Calculated properties

At the scalar-relativistic LDA level, the isolated neutral Ti–Cr diatomic system (lowest electronic state found, classical scattering, repulsive part of the potential, vs. center-of-mass energy) (remark: not checked against measurements) shows a momentum-transfer cross section at 100 eV of 2.78 Å², a momentum-transfer cross section at 300 eV of 1.76 Å², a momentum-transfer cross section at 1000 eV of 0.975 Å² and a momentum-transfer cross section at 3000 eV of 0.476 Å².
According to scalar-relativistic MP2, the isolated neutral Cd–In diatomic system (lowest electronic state found, classical scattering, repulsive part of the potential, vs. center-of-mass energy) (remark: not checked against measurements) has a momentum-transfer cross section at 100 eV of 5.43 Å².
According to scalar-relativistic CCSD(T), the isolated neutral Ga–Bi diatomic system (lowest electronic state found, classical scattering, repulsive part of the potential, vs. center-of-mass energy) (remark: not checked against measurements) has a momentum-transfer cross section at 100 eV of 4.85 Å² and a momentum-transfer cross section at 300 eV of 3.18 Å².
According to scalar-relativistic CCSD(T), the isolated neutral Br–Ag diatomic system (lowest electronic state found, classical scattering, repulsive part of the potential, vs. center-of-mass energy) (remark: not checked against measurements) has a momentum-transfer cross section at 100 eV of 4.57 Å², a momentum-transfer cross section at 300 eV of 2.98 Å², a momentum-transfer cross section at 1000 eV of 1.68 Å² and a momentum-transfer cross section at 3000 eV of 0.875 Å².
At the scalar-relativistic r²SCAN level, an isolated pair of neutral Zr and Bi atoms (lowest electronic state found, classical scattering by the repulsive part of the potential, by centre-of-mass energy) (remark: not checked against measurements) shows a momentum-transfer cross section at 100 eV of 5.92 Å², a momentum-transfer cross section at 300 eV of 3.73 Å², a momentum-transfer cross section at 1000 eV of 2.10 Å² and a momentum-transfer cross section at 3000 eV of 1.16 Å².
According to scalar-relativistic CCSD(T), an isolated pair of neutral Y and Pb atoms (lowest electronic state found, classical scattering by the repulsive part of the potential, by centre-of-mass energy) (remark: not checked against measurements) has a momentum-transfer cross section at 100 eV of 5.83 Å², a momentum-transfer cross section at 300 eV of 3.65 Å², a momentum-transfer cross section at 1000 eV of 2.07 Å² and a momentum-transfer cross section at 3000 eV of 1.13 Å².
At the scalar-relativistic CCSD(T) level, the isolated neutral Zr–Rh diatomic system (lowest electronic state found, classical scattering, repulsive part of the potential, vs. center-of-mass energy) (remark: not checked against measurements) shows a momentum-transfer cross section at 100 eV of 4.42 Å², a momentum-transfer cross section at 300 eV of 2.99 Å², a momentum-transfer cross section at 1000 eV of 1.76 Å² and a momentum-transfer cross section at 3000 eV of 0.929 Å².
At the scalar-relativistic Hartree-Fock level, an isolated pair of neutral K and Rb atoms (lowest electronic state found, classical scattering by the repulsive part of the potential, by centre-of-mass energy) (remark: not checked against measurements) shows a momentum-transfer cross section at 100 eV of 4.77 Å², a momentum-transfer cross section at 300 eV of 2.63 Å², a momentum-transfer cross section at 1000 eV of 1.23 Å² and a momentum-transfer cross section at 3000 eV of 0.586 Å².
According to scalar-relativistic Hartree-Fock, the isolated neutral Mg–Au diatomic system (lowest electronic state found, classical scattering, repulsive part of the potential, vs. center-of-mass energy) (remark: not checked against measurements) has a momentum-transfer cross section at 100 eV of 3.96 Å², a momentum-transfer cross section at 300 eV of 2.39 Å², a momentum-transfer cross section at 1000 eV of 1.23 Å² and a momentum-transfer cross section at 3000 eV of 0.616 Å².
According to scalar-relativistic Hartree-Fock, the isolated neutral Zn–Pb diatomic system (lowest electronic state found, classical scattering, repulsive part of the potential, vs. center-of-mass energy) (remark: not checked against measurements) has a momentum-transfer cross section at 100 eV of 4.85 Å², a momentum-transfer cross section at 300 eV of 3.15 Å², a momentum-transfer cross section at 1000 eV of 1.76 Å² and a momentum-transfer cross section at 3000 eV of 0.974 Å².
At the scalar-relativistic ωB97M-V level, the isolated neutral F–Nb diatomic system (lowest electronic state found, classical scattering, repulsive part of the potential, vs. center-of-mass energy) (remark: not checked against measurements) shows a momentum-transfer cross section at 100 eV of 2.68 Å², a momentum-transfer cross section at 300 eV of 1.65 Å², a momentum-transfer cross section at 1000 eV of 0.846 Å² and a momentum-transfer cross section at 3000 eV of 0.384 Å².
At the scalar-relativistic PBE0 level, an isolated pair of neutral N and Mn atoms (lowest electronic state found, classical scattering by the repulsive part of the potential, by centre-of-mass energy) (remark: not checked against measurements) shows a momentum-transfer cross section at 100 eV of 1.85 Å², a momentum-transfer cross section at 300 eV of 1.12 Å², a momentum-transfer cross section at 1000 eV of 0.538 Å² and a momentum-transfer cross section at 3000 eV of 0.222 Å².
At the scalar-relativistic LDA level, the isolated neutral C–Fe diatomic system (lowest electronic state found, classical scattering, repulsive part of the potential, vs. center-of-mass energy) (remark: not checked against measurements) shows a momentum-transfer cross section at 100 eV of 1.73 Å², a momentum-transfer cross section at 300 eV of 1.04 Å², a momentum-transfer cross section at 1000 eV of 0.487 Å² and a momentum-transfer cross section at 3000 eV of 0.200 Å².
At the scalar-relativistic CCSD(T) level, the isolated neutral Al–Cl diatomic system (lowest electronic state found, classical scattering, repulsive part of the potential, vs. center-of-mass energy) (remark: not checked against measurements) shows a momentum-transfer cross section at 100 eV of 3.03 Å², a momentum-transfer cross section at 300 eV of 1.58 Å², a momentum-transfer cross section at 1000 eV of 0.717 Å² and a momentum-transfer cross section at 3000 eV of 0.293 Å².
According to scalar-relativistic LDA, the isolated neutral I–Hg diatomic system (lowest electronic state found, classical scattering, repulsive part of the potential, vs. center-of-mass energy) (remark: not checked against measurements) has a momentum-transfer cross section at 100 eV of 5.90 Å², a momentum-transfer cross section at 300 eV of 3.92 Å², a momentum-transfer cross section at 1000 eV of 2.30 Å² and a momentum-transfer cross section at 3000 eV of 1.29 Å².
At the scalar-relativistic CCSD(T) level, the isolated neutral P–Pt diatomic system (lowest electronic state found, classical scattering, repulsive part of the potential, vs. center-of-mass energy) (remark: not checked against measurements) shows a momentum-transfer cross section at 100 eV of 3.95 Å², a momentum-transfer cross section at 300 eV of 2.53 Å² and a momentum-transfer cross section at 1000 eV of 1.35 Å².
At the scalar-relativistic MP2 level, the isolated neutral Y–Pd diatomic system (lowest electronic state found, classical scattering, repulsive part of the potential, vs. center-of-mass energy) (remark: not checked against measurements) shows a momentum-transfer cross section at 100 eV of 4.57 Å², a momentum-transfer cross section at 300 eV of 3.03 Å², a momentum-transfer cross section at 1000 eV of 1.76 Å² and a momentum-transfer cross section at 3000 eV of 0.929 Å².
At the scalar-relativistic r²SCAN level, the isolated neutral Sc–La diatomic system (lowest electronic state found, classical scattering, repulsive part of the potential, vs. center-of-mass energy) (remark: not checked against measurements) shows a momentum-transfer cross section at 100 eV of 4.64 Å², a momentum-transfer cross section at 300 eV of 2.84 Å², a momentum-transfer cross section at 1000 eV of 1.46 Å² and a momentum-transfer cross section at 3000 eV of 0.753 Å².
At the scalar-relativistic ωB97M-V level, the isolated neutral He–Ar diatomic system (lowest electronic state found, classical scattering, repulsive part of the potential, vs. center-of-mass energy) (remark: the same calculation in r2SCAN missed its lab check on noble gases' repulsion below 80 eV) shows a momentum-transfer cross section at 100 eV of 1.28 Å², a momentum-transfer cross section at 300 eV of 0.565 Å², a momentum-transfer cross section at 1000 eV of 0.190 Å² and a momentum-transfer cross section at 3000 eV of 0.0552 Å².
At the scalar-relativistic r²SCAN level, the isolated neutral Al–S diatomic system (lowest electronic state found, classical scattering, repulsive part of the potential, vs. center-of-mass energy) (remark: not checked against measurements) shows a momentum-transfer cross section at 100 eV of 2.86 Å², a momentum-transfer cross section at 300 eV of 1.51 Å², a momentum-transfer cross section at 1000 eV of 0.697 Å² and a momentum-transfer cross section at 3000 eV of 0.280 Å².
According to scalar-relativistic r²SCAN, the isolated neutral Li–N diatomic system (lowest electronic state found, classical scattering, repulsive part of the potential, vs. center-of-mass energy) (remark: not checked against measurements) has a momentum-transfer cross section at 100 eV of 0.744 Å², a momentum-transfer cross section at 300 eV of 0.332 Å², a momentum-transfer cross section at 1000 eV of 0.112 Å² and a momentum-transfer cross section at 3000 eV of 0.0306 Å².
At the scalar-relativistic ωB97M-V level, the isolated neutral Hg–Tl diatomic system (lowest electronic state found, classical scattering, repulsive part of the potential, vs. center-of-mass energy) (remark: not checked against measurements) shows a momentum-transfer cross section at 100 eV of 6.32 Å², a momentum-transfer cross section at 300 eV of 4.19 Å², a momentum-transfer cross section at 1000 eV of 2.45 Å² and a momentum-transfer cross section at 3000 eV of 1.41 Å².
According to scalar-relativistic r²SCAN, the isolated neutral Rb–Pb diatomic system (lowest electronic state found, classical scattering, repulsive part of the potential, vs. center-of-mass energy) (remark: not checked against measurements) has a momentum-transfer cross section at 100 eV of 5.75 Å², a momentum-transfer cross section at 300 eV of 3.58 Å², a momentum-transfer cross section at 1000 eV of 2.02 Å² and a momentum-transfer cross section at 3000 eV of 1.10 Å².
At the scalar-relativistic MP2 level, the isolated neutral Os–Au diatomic system (lowest electronic state found, classical scattering, repulsive part of the potential, vs. center-of-mass energy) (remark: not checked against measurements; less sure, as one determinant describes the pair poorly) shows a momentum-transfer cross section at 100 eV of 5.55 Å² and a momentum-transfer cross section at 300 eV of 3.74 Å².